{"compound": "CdPTe₃", "space_group": "#12", "method": "PET-OMAD-S+D3(BJ) (machine-learned potential)", "E_f [eV per atom]": 0.0}